intermetallic K2PdBi2 in Cmcm, no. 63 | r2SCAN + spin-orbit coupling | spin splitting ΔE_VB: 0.00 meV | spin-splitting parameter α of the valence band: 0.00 eV Å | CB spin splitting: 0.00 meV | CB spin-splitting coefficient α: 0.00 eV Å
intermetallic BaCePb in P4/nmm, no. 129 | r2SCAN | formation enthalpy: -0.65 eV per atom
intermetallic Y3Mg3Ir2Ag in P-62m, no. 189 | r2SCAN | (ρλ)_max (worst transport axis): 30.3 ×10⁻¹⁶ Ω m²
thorium aluminum silicide Th2AlSi2 in Immm, no. 71 | r2SCAN | occupation n_3p per Si atom: 2.7 | occupied Si 3p band center relative to the Fermi level: -3.15 eV